According to PBEsol, Ir<sub>In</sub> in indium gallium zinc oxide (ZnInGaO<sub>4</sub>) (R3m, No. 160) (ordered structure, neutral charge state) has an on-site force constant of Ir (softest direction) of 31.2 eV/Å², an on-site force constant of Ir (intermediate direction) of 38.1 eV/Å² and an on-site force constant of Ir (stiffest direction) of 38.1 eV/Å².